DFT results

individual W atom on the (111) surface of Au
functional: r²SCAN+rVV10
remark: the adatom is metastable, as it's lower once it enters or rearranges the surface
nearest-neighbor Au distance at the lowest-energy site: 2.61 Å
height above the topmost atom of the clean surface at the most stable adsorption site: 1.86 Å
Bader charge at the most stable site: 0.70 e
adatom local spin magnetic moment, magnitude, by Hirshfeld analysis at the energetically most favorable site: 3.53 Bohr magnetons

amorphous Ta2O5 with 4.7×10¹⁴ OH/cm², reaction O-H* + HfCpCl3 → O-HfCl3* + CpH (HfCpCl3 = trichloro(cyclopentadienyl)hafnium), A = 1.27 nm², P = 10 Pa
functional: transition-state theory on HSE06-D3(BJ)//r²SCAN+rVV10
remark: r2SCAN+rVV10 missed its lab check on sticking probabilities; includes a surface proton's move; one patch of a glass that a learned potential made; other bonds change too; the slab has a lower form; with estimated vibrations
log10 of the net turnover frequency in s⁻¹ at 150 °C, neglecting competing reactions: -3.8
log10 of the net turnover frequency in s⁻¹ at 250 °C, neglecting competing reactions: -0.7
log10 of the net turnover frequency in s⁻¹ at 350 °C, neglecting competing reactions: 1.4
log10 of the net turnover frequency in s⁻¹ at 450 °C, neglecting competing reactions: 2.5

the reaction WOF2* → WF2* + O* on W(110)
functional: optB88-vdW//rev-vdW-DF2
remark: the same calculation in rev-vdW-DF2 missed its lab check; the barrier may be too low, as DFT didn't follow the whole path
activation energy (Ea) relative to the adsorbed reactant state: 0.35 eV
transition-state level on the energy profile, with the gas-phase reactant as zero: -4.26 eV

SiMe3(OEt) adsorbed on dried amorphous SiO2, with strained, exposed Si and 1.4 free OH per nm², molecularly adsorbed at 0.69 per nm²
functional: r²SCAN+rVV10
remark: one small patch, and a learned potential made the glass; the surface is metastable, as it has a lower form
sum of the net atomic Bader charges over the adsorbate: 0.05 e
vacuum-level change caused by the adsorbate: -1.16 eV

clean Mo(110) compared with amorphous SiO2 with an OH density of 4.1 nm⁻², initial uptake of Mo(CO)6 after the inhibitor benzotriazole (100 Pa; a full layer wherever it stays), precursor gas at 10 Pa
functional: transition-state theory on rev-vdW-DF2//r²SCAN+rVV10 (no better than guessing on published processes)
remark: this method missed its lab check on sticking probabilities; first steps on ideal surfaces, not a film's selectivity; one patch of a glass that a learned potential made; the slab has a lower form; this approach missed its lab check on selectivity; uptake on Mo(110) is rough; uptake on SiO2 may be too low
orders of magnitude by which uptake on Mo(110) is faster than on SiO2 at 150 °C: 15.4

AlN(0001) with NH2 (θ = 3/4) and NH3 (θ = 1/4) coadsorbed on separate top-layer Al atoms, C atom (in C5HF6O2, which has no bond to the surface; bonded to O and 2 C; one of 2 alike) of reacted hexafluoroacetylacetone (enol) (split into C5HF6O2 (with no bond to the surface) and H (on N)), surface coverage 1.00 nm⁻²
functional: r²SCAN+rVV10
remark: the slab has an unscreened polarization field; other products may be lower
bonded C–O distance: 1.23 Å
shortest C-C bond distance: 1.41 Å
maximum C–C bond length: 1.56 Å
Δz above the uppermost heavy atom of the adsorbate-free surface: 3.0 Å

addition reaction WOCl4 + BH3 → WH(BH2O)Cl4 in the gas phase
functional: ωB97M-V//ωB97X-D3(BJ)
remark: not checked against measurements
H(TS) − ΣH(isolated starting reactants) at 298 K for step 2 of 2 on the singlet path: -14.8 kJ mol⁻¹

Cu (Fm-3m), interstitial C paired with W substituting for Cu, supercell of 108 sites, pair distance 4.09 Å, 1 shared host neighbour, C with 6 neighbouring Cu
functional: r²SCAN
minimum C-Cu distance: 1.88 Å